First-principles data

Q: What does PBE give for orthorhombic Ga$_3$P$_2$Sb (010) in Imm2 (slab thickness = 6.1 Å)?
A: The mean NN distance is 2.429 Å, the separation of the film's two opposite outermost atomic planes is 4.458 Å and the minimum distance between any two atoms is 2.382 Å.

Task: estimate the PBEsol0 result for monoclinic NbTa$_3$O$_{10}$ in Pm.
Answer: calculated largest gap near E$_F$ 5.087 eV and calculated energy of the lowest unoccupied state relative to the highest occupied state 5.087 eV

Q: What does r²SCAN give for trigonal SnAlSrH (11$\bar{2}$0) in P3m1 (slab thickness = 8.9 Å)?
A: The electron affinity (EA) is 3.5 eV.

Task: estimate the PBE result for orthorhombic IrCdO$_3$ in Cmcm.
Answer: cell parameter a 3.191 Å, b lattice parameter 10.15 Å, cell parameter along the c axis 7.280 Å, crystallographic density D$_x$ 9.931 g/cc, mean NN distance 2.089 Å and mean separation ⟨d⟩ between cadmium and its 8 closest neighbors 2.482 Å